chlorinated monoclinic HfO2(-111) (2.3 terminal Cl nm⁻², 6.9 bridging Cl nm⁻²), one impact of a neutral 50 eV Ar atom, incident along the normal, aimed at a point 0.1 Å from the highest Hf atom, on a line that passes 0.10 Å from Hf at the top and 1.27 Å from O 1.5 Å below the top, slab at 0 K, depths below the host's highest atom, negative above it | r2SCAN molecular dynamics (remark: one trajectory, not a mean) | ΔE_pot(t = 26 fs): 39.32 eV | ΔE_pot(t = 33.8 fs): 7.03 eV | ΔE_pot(t = 40.7 fs): 6.49 eV | ΔE_pot(t = 47.4 fs): 8.18 eV | ΔE_pot(t = 60.6 fs): 10.08 eV | ΔE_pot(t = 67.1 fs): 13.15 eV
oxidation of the Ge–Si bond in the SiGe cluster model GeH(SiH3)(OH)-SiH3 by H2SO5 in aqueous solution, 3 extra explicit water molecules, etchant 1 M with components pre-complexed, non-lowest alternative, multi-step oxidation | PBE0-D3(BJ)/SMD//B3LYP-D4 (remark: this method missed its lab check; ωB97M-V's barriers for Ge and SiGe are far above those from measured etch rates) | Gibbs free energy of activation ΔG‡ at 25 °C for the greatest climb from the reactants or any previously reached minimum: 78.4 kJ/mol
Ti_Al substitutional defect at the NiAl(110)/Ru(0001) coincidence-lattice interface, Γ = 1/0.93 atoms/nm², 8:15 interface supercell, twisted by 30°, Ru lattice strained -0.2% and -2.2% | RPBE (remark: the same calculation in r2SCAN missed its lab check; an idealized interface, with no sites tried inside the Ru; the conductor would break within itself first) | effect of solute on work of separation, per solute atom, Rice-Wang (positive = cohesion-enhancing, negative = embrittling), Ru-side fracture surface carrying the solute: 1.54 eV
β-Si3N4(0001) with 6.0 OH and 6.0 NH per nm², after replacing 6.0 OH per nm² by Br, 1.50 nm² surface cell | r2SCAN+rVV10 (remark: the starting surface has a lower form) | HOMO level of the slab's upper half relative to vacuum: -6.43 eV | lowest empty level of the top half of the slab, measured from vacuum: -1.38 eV
Si, defect pair of tellurium on a lattice site and tellurium on a lattice site (Te(Si)–Te(Si)), charge +2, atom: Si with 3 Si at 2.33 to 2.35 Å and 1 Te at 2.58 Å, 2.6 Å from the defect | r2SCAN ΔSCF (remark: such values missed their lab check; one k-point can split like atoms by about 0.3 eV; the frozen core may make Si's shifts 10 to 20% too large) | ΔEB(Si 2p) relative to the perfect crystal: 1.06 eV | Si 2p initial-state CLS vs. defect-free bulk: 1.11 eV | final-state contribution to the Si 2p core-level shift relative to the perfect crystal: -0.05 eV
α-cristobalite SiO2(101) with 4.9 single silanols per nm², band of the Si-O stretch of OH bonded to Hf and Si (one mode per cell) at the reacting site after the step O-HfCl3* + H2S → O-HfCl2(SH)* + HCl (earlier: HfCl4 binds at O-H and loses Cl as HCl), 1.6 nm² cell | rev-vdW-DF2 (remark: not checked against measurements; the product may have lower forms) | IR intensity per cell with the field normal to the surface: 52 km/mol
single Cl atom bound to the Al/Rh-terminated RhAl(110) slab already bearing 8.9 O adatoms per nm², surface cell area 1.01 nm² | optB88-vdW//rev-vdW-DF2 (remark: the same calculation in rev-vdW-DF2 missed its lab check on clean surfaces; the surface itself rearranges; may include a further rebuilding of the surface) | ΔE_ads (negative for stable adsorption): -3.62 eV | shift in adsorption energy vs. the clean surface (positive if weaker): -0.11 eV
HF2⁻ attack on Si(SiH3)3–Br (molecular model of silicon after a halogen etch) in water with rupture of the Si–Br bond, associative attack at 1 molar etchant, with 6 more water molecules included explicitly | ωB97M-V/C-PCM//B3LYP-D4 (remark: this method missed its lab check; the change with temperature is unreliable) | decadic logarithm of the Eyring–Polanyi rate per bond in s⁻¹ at 80 °C with etchant at 1 mol dm⁻³: 7.8
Al3Pd2 (No. 164), freestanding nanowire (growth direction [0001], diameter 0.63 nm), 10 atoms per unit cell, composition Al6Pd4, T = 300 K, transport along the wire axis | RPBE on rescaled r2SCAN geometries (remark: not checked against measurements) | ballistic Landauer conductance at μ − EF = -0.2 eV: 3.22 G₀ | ballistic Landauer conductance at μ − EF = -0.1 eV: 0.500 G₀ | ballistic Landauer conductance at μ − EF = +0.1 eV: 0.131 G₀ | ballistic Landauer conductance at μ − EF = +0.2 eV: 0.883 G₀
non-crystalline In-Zn oxide of metal composition In:Zn = 1:3, O atom (bonded to 2 In and 2 Zn; 3.24 Å from the defect) at an O vacancy holding one H (charge -1; as H on metal; the missing O was bonded to 3 In and 1 Zn; nearest metals Zn at 1.8 Å, In at 1.9 Å, Zn at 2.0 Å, In at 2.8 Å and In at 3.7 Å) | LAK on r2SCAN geometries (remark: such values missed their lab check; a learned potential made the glass; it may ionize in a larger cell; metals trap two of the electrons, and in HSE06 such forms are almost never as stable as charge +1; includes a lasting rearrangement of the glass) | oxygen-17 quadrupolar coupling C_Q: 1.92 MHz
an O vacancy with added F near the interface of amorphous HfO2 on amorphous InGa3Zn2O8, 2.0 Å into the amorphous HfO2 from interface 1 | HSE06 hybrid DFT (remark: one site in one model; includes a wider rearrangement of the stack; a lower state of another sort isn't counted; a lower structure may be missing; not checked against measurements) | F binding energy relative to interstitial F 4.0 Å into a-HfO2, positive if bound, EF at the VBM of a-InGa3Zn2O8: 0.39 eV | Eb (positive if bound) vs. interstitial F 4.0 Å into amorphous HfO2, EF at mid-gap of amorphous InGa3Zn2O8: 0.39 eV
zincite (ZnO), Zn-site K, charge -1, no free-carrier scattering, 1e20 defects/cm³, averaged over directions | r2SCAN + T-matrix and Boltzmann transport (remark: this method missed its lab check on dopants that give free carriers) | phonon thermal conductivity at room temperature with the defect's mass mismatch but unchanged force constants: 46.0 W/m·K
Hf2Si2O5N2 in the amorphous state, reaction Hf-N + H2 → Hf-H + H-N of one molecule with one Hf-N bond, for one 2.05 Å bond between the attacked Hf (bound to 4 O, 1 N) and the leaving N (bound to 1 Si, 2 Hf, at 99° and 122° to the bond), selected for a low-energy transition state | PBE0-D3(BJ) on r2SCAN+rVV10 geometries (remark: a learned potential made the glass; the attacked bond doesn't fully break) | calculated zone-center band gap of the transition-state supercell: 5.25 eV | calculated cell bandgap at the Γ point after the reaction: 5.28 eV
reaction Hf(CH3O)(MeCp)2(CH3)(NH2)* → Hf(CH3O)(MeCp)2(CH3)(NH)* + H* on Hf/N-terminated HfN(100) | RPBE//rev-vdW-DF2 (remark: DFT didn't follow the whole path) | forward barrier Ea,fwd, referenced to the adsorbed reactant: 1.15 eV
an O vacancy near the interface of HfO2/SiO2 on Si0.75Ge0.25(001) strained to Si, 0.3 Å into the Si0.75Ge0.25 from interface 1, the upper (001) face of Si0.75Ge0.25 against SiO2, total charge 0, reaction: Si-Si + H2 → Si-H + H-Si | r2SCAN+rVV10 (remark: one path at one site in one model; not checked against measurements) | ΔE‡ (forward): 2.37 eV | Ea,rev: 1.55 eV | reaction energy: 0.83 eV
CSi (No. 216), O interstitial at the Si-core 90° Shockley partial dislocation, Burgers vector 1/6⟨112⟩, line along ⟨110⟩, glide plane (111), core structure: glide set, with the double-period reconstruction, one defect per 12.3 Å of line | r2SCAN meta-GGA | shortest interatomic distance to O at the core in charge state 0: 1.58 Å | Loewdin partial charge of the oxygen atom at the dislocation core, for overall defect charge 0: -0.82 e | lowest-energy site to core center distance (q = 0): 1.1 Å | excess Voronoi volume, in the undecorated dislocation core, of the lowest-energy site for defect charge 0: 6.3 %
the aqueous oxidation of the Si-Ge bond of SiH2(GeH3)-GeH3 (a cluster model of SiGe) by H2O2, 2 further explicit waters, etchant at 1 mol/L, an alternative to the lowest path found, one-step oxidation | PBE0-D3(BJ)/SMD//B3LYP-D4 (remark: this method missed its lab check; ωB97M-V's barriers for Ge and SiGe are far above those from measured etch rates) | Gibbs free energy of activation ΔG‡ at 25 °C for the greatest climb from the reactants or any previously reached minimum: 124.4 kJ/mol
hafnon (HfO4Si), iron in an interstitial position (Fe(i)) | r2SCAN with HSE06 band edges (remark: a lower state may be missing; such peaks were too low in GaN) | luminescence band maximum for radiative capture of an electron by the defect with charge +2: 2.64 eV
the aqueous cleavage of the Si-O bond of SiF3-OSO2OH (a cluster model of SiO2 in sulfuric acid) by HF, 3 further explicit waters, etchant at 1 mol/L, associative path | LC-ωPBE-D3(BJ)/SMD//B3LYP-D4 (remark: this method missed its lab check) | ΔG(separated reactants → intermediate adduct) at 25 °C: -66.1 kJ/mol | ΔG of the product complex vs. separated reactants (25 °C): -64.3 kJ/mol
C (Fd-3m), B on C's site next to Si on C's site, charge +1, C3v symmetry, atom: the defect's B, with 3 C and 1 Si as neighbours | PBEsol at r2SCAN's lattice | largest wavenumber from the one-atom partial Hessian (rest of the lattice frozen): 1019 1/cm
amorphous In-Ga oxide (In:Ga = 3:1), O atom (bonded to 4 In at 2.07 to 2.36 Å), defect-free, quenched sample 8 | LAK on r2SCAN geometries (remark: such values missed their lab check; a learned potential made the glass) | oxygen-17 quadrupolar coupling C_Q: -1.44 MHz
GaSb (No. 216), stretched along [111] with all other stress components relaxed to a constant 2 GPa hydrostatic tension, stress and strain in excess of their hydrostatic values | r2SCAN meta-GGA | deformation enthalpy at 1% elongation: 0.8 meV per atom | deformation enthalpy at 2.5% elongation: 5.2 meV per atom | deformation enthalpy at 5% elongation: 20.1 meV per atom | deformation enthalpy at 7.5% elongation: 43.1 meV per atom | deformation enthalpy at 10% elongation: 72.1 meV per atom | deformation enthalpy at 12.5% elongation: 105.4 meV per atom
pristine Ru(0001), surface Ru atom (bonded to 9 Ru, and to Ru of the adsorbate; level with the adsorbate-free surface's top heavy atom; one of 3 alike) beside the adsorbed product of the step Ru(EtCp)2 → Ru(EtCp)* + EtCp*, surface coverage 0.99 nm⁻² | r2SCAN on r2SCAN+rVV10 geometries (remark: the product may have lower forms) | initial-state Bader charge of Ru (no core hole): -0.03 e | Bader charge on core-ionised Ru, counting the hole's positive charge: -0.33 e
Sc2O3 (bulk) (Ia-3), etch reaction 1/2 Sc2O3(s) + 3 CH3OH(g) → Sc(OCH3)3(g) + 1.5 H2O(g) | ωB97M-V//r2SCAN+rVV10 (remark: only r2SCAN+rVV10 has a lab check's verdict) | energy of the overall reaction per atom removed: 2.84 eV
polar orthorhombic (Pca21) Hf0.5Zr0.5O2 with Sr on 6.25% of the cation sites and Nb on 12.5% of the cation sites, at zero stress, single quasirandom Hf13Zr13Nb4Sr2O64 supercell without domain walls, tensor axes: 1 long axis, 3 along P (P = 0 in fluorite) | r2SCAN+rVV10 (remark: not checked against measurements) | piezoelectric modulus d33: -0.7 pm/V | piezoelectric modulus d31: -4.9 pm/V | piezoelectric modulus d32: -4.1 pm/V | piezoelectric modulus d15: -2.1 pm/V | piezoelectric modulus d24: 12.7 pm/V | d33,f (clamped film, along c): -3.32 pm/V
La2O3(0001) (hexagonal, hydroxylated, 10.0 OH/nm²), Cl atom (in Cl3Zr; bonded to Zr) of the adsorbed product of the step O-H* + ZrCl4 → O-ZrCl3* + HCl, surface coverage 0.83 nm⁻² | r2SCAN on r2SCAN+rVV10 geometries (remark: one of several forms of this termination; the surface is metastable, as it has a lower form; the product may have lower forms; a little less sure, as it converged slowly) | Bader charge on core-ionised Cl, counting the hole's positive charge: 0.05 e | change in adsorbate Bader electron population from the ground state to the core-hole state (overestimates electron transfer): 0.22
monoclinic ZrO2 (P21/c), Ga on Zr's site next to La on Zr's site, charge -1, spin 1/2, about C1 symmetry, nucleus: Ga with 5 O at 1.91 to 2.05 Å, part of the defect, 2.89 Å from the atom with the most spin | PBEsol on HSE06 geometries (remark: this charge is never the stable one) | CQ(⁶⁹Ga): -11.5 MHz | net spin within the atom's Voronoi cell: -0.003 electrons
bare (010) surface of NiSi (space group Pnma, b < a and b < c), C atom (bonded to H, 2 C and Co, and to Si of the surface) of intact adsorbed CoCp(CO)2, surface coverage 0.89 nm⁻² | RPBE ΔSCF on r2SCAN+rVV10 geometries (remark: not checked against measurements; the thin slab distorts; the surface is metastable, as it has a lower form; partly dissociated, with a bond stretched by over 18%) | core-level C 1s binding-energy shift (relative to C bonded to H, 2 C and Co in gaseous CoCp(CO)2, after adding the adsorbate-free surface's work function): -2.29 eV
Si–Si bond oxidation by H2O2 in the presence of HCl in water (SiH(SiH3)F-SiH3 cluster model of Si), 3 extra explicit H2O, preassociated etchant at 1 mol/L, multistep oxidation | DLPNO-CCSD(T)/CBS//B3LYP-D4 plus ωB97M-V/SMD solvation (remark: this method missed its lab check) | G(reactant complex) − G(separated reactants) at 25 °C: 14.0 kJ/mol | ΔG(separated reactants → intermediate adduct) at 25 °C: 74.6 kJ/mol | Gibbs energy of the second transition state relative to the separated reactants (2 Si-O bonds form, Si-Si breaks, O-O breaks and H transfer, 25 °C): 99.6 kJ/mol | ΔG of the product complex vs. separated reactants (25 °C): -518.7 kJ/mol
(2×1)-reconstructed Si0.5Ge0.5(100) with each dimer atom capped by a single H, surface Si atom (bonded to 2 Si and Ge, and to Zn of the adsorbate; level with the adsorbate-free surface's top heavy atom) beside the adsorbed product of the step Si-H* + ZnEt2 → Si-ZnEt* + C2H6, surface coverage 0.82 nm⁻² | r2SCAN ΔSCF on r2SCAN+rVV10 geometries (remark: its lab check passed, but had no case like this; one random arrangement of the alloy; the product may have lower forms) | BE(Si 2p3/2) relative to E_vac of the surface prior to adsorption (single-line experimental calibration): 103.72 eV | XPS chemical shift of Si 2p3/2 from the substrate component: -0.23 eV | initial-state contribution to the Si 2p3/2 core-level shift relative to the substrate peak: -0.34 eV | final-state relaxation term in BE(Si 2p3/2) − BE(substrate Si 2p3/2): 0.11 eV
MgZn3Se4 (P-43m), W on Mg's site, an ordered alloy, with the pure elements as reservoirs | HSE06 hybrid DFT (remark: a hybrid suits this metal reservoir poorly; not checked against measurements) | defect formation energy at mid-gap: 5.04 eV | preferred defect charge q with the electron chemical potential at mid-gap: 2 e | defect formation energy at the valence band maximum (q = +2): 2.40 eV | defect formation energy at the valence band maximum (q = +1): 3.80 eV | defect formation energy at the valence band maximum (q = 0): 5.85 eV
lone cesium atom on a free-standing one-layer InSe membrane with one missing Se atom in the top face | RPBE on r2SCAN+rVV10 geometries (remark: the same calculation in r2SCAN+rVV10 missed its lab check; may not be converged) | transition-state energy for penetration relative to the free atom: 1.15 eV | saddle-point energy for permeation through the sheet, relative to an adatom on the pristine sheet: 2.56 eV